Calculated properties

tetragonal YRh4Ge2(001) surface in P42/mnm, no. 136, d_slab = 7.7 Å
functional: hybrid DFT (HSE06)
density of states within about 0.2 eV of the Fermi level: 0.618 states/eV per atom

tetragonal Ba2Sr2Cu in P4/mmm, no. 123, gold-on-copper substitution, with 25% gold
functional: HSEsol
density of states within about 0.4 eV of the Fermi level: 0.879 states/eV per atom

tetragonal Ba2SrIn in P4mm, no. 99
functional: DFT-PBEsol
density of states within about 0.4 eV of the Fermi level: 1.185 states/eV per atom

rhombohedral TiTa5C3 in R3, no. 146, neutral tantalum vacancy (site 2 of 3), 36 atoms per supercell, pure elements as reference
functional: hybrid DFT (HSE06)
remark: doubtful: it includes the strain energy of another functional's geometry
formation energy: 6.3 eV

rhombohedral Sc3MnN in R-3c, no. 167
functional: MVS
density of states within about 0.4 eV of the Fermi level: 0.650 states/eV per atom
spin polarisation near the Fermi level: -42.83 %
largest spin moment on one atom: 4.117 μB

tetragonal BaCu2InS4 in I-42m, no. 121, neutral indium-on-barium antisite defect, supercell of 32 atoms
functional: r²SCAN+rVV10+SOC
remark: doubtful: the average over energy may be far from the value at the Fermi level itself, and can even change the other way
density of states within about 0.4 eV of the Fermi level: 0.340 states/eV per atom

trigonal TaMo2N3(10-10) surface in P-31m, no. 162, d_slab = 8.6 Å
functional: DFT (r2SCAN)
mean distance to the nearest neighbour: 2.097 Å
distance between the film's outermost nuclei: 7.020 Å
shortest distance between two atoms: 2.031 Å

K2CdGeSe4 in I-42m
functional: hybrid DFT (HSE06)
volume: 28 Å³ per atom

orthorhombic LaCuPdSb2 in Cmme, no. 67, silicon-on-antimony substitution (4-fold site), substituted fraction x = 1/12
functional: PET-OMAD-S (machine-learned potential)
substitution energy: -0.1 eV

cubic RhPdZnGa(110) surface in F-43m, no. 216, d_slab = 12.7 Å
functional: DFT-PBEsol
density of states within about 0.2 eV of the Fermi level: 0.339 states/eV per atom

hexagonal TaSe2 (tantalum diselenide) in P-6m2, no. 187, bismuth-on-selenium substitution (site 3 of 4), substituted fraction x = 1/24
functional: DFT (LDA)
density of states within about 0.4 eV of the Fermi level: 0.695 states/eV per atom

triclinic H6Cd2SeSBr6 in P1, no. 1
functional: rev-vdW-DF2
volume: 23 Å³ per atom

rhombohedral ZrSe2 (zirconium diselenide) in R-3m, no. 166
functional: r²SCAN+D3(BJ)-ATM
hole mass (harmonic mean over directions): 0.285 m_e

Sc3Se2S in Immm
functional: DFT-PBEsol
formation energy: -1.8 eV per atom

monoclinic Hf4Zr8Nb4CN15 in Cm, no. 8
functional: optB88-vdW
density of states within about 0.4 eV of the Fermi level: 0.367 states/eV per atom

In3Ga4AlAs8 in Amm2, neutral Ga vacancy, 32-atom cell, from the pure elements
functional: WC
remark: doubtful: it includes the strain energy of another functional's geometry
formation energy: 2.9 eV